Simulation summary

Crystal, Case, Functional, Remark, Result
reconstructed β-Si₃N₄(0001) without any termination, "one impact of a neutral 25 eV Ne atom, at normal incidence, aim 0.1 Å from the highest Si, passing 0.10 Å from Si 0.6 Å beneath the top and 1.66 Å from N at the top, slab at T = 0 K", r2SCAN molecular dynamics, "not checked against measurements; one trajectory, not a mean", residual broken-bond count in the slab 0.00
bare W(110), "one impact of a neutral 75 eV Ar atom, incident along the normal, on a line that passes 0.87 Å from W at the top and 0.84 Å from W 2.1 Å below the top, slab at 0 K", r2SCAN molecular dynamics, "not checked against measurements; a longer run might end differently; one trajectory, not a mean", "count of broken slab bonds among the remaining atoms after relaxation 11; number of new slab bonds among the atoms that stay, after relaxing 6"